DFT results

Si_(1−x)Ge_x (x = 10%) doped with 10^20.22 cm⁻³ Ga and grown at 900 °C by VASP (PBEsol with hybrid band edges) (remark: in holes, at the solubility limit) => log10 of the doping limit per cm³ 19.64
CoRhO$_3$ [R$\bar{3}$] by DFT-r2SCAN => magnetic moment 0.00 μB per atom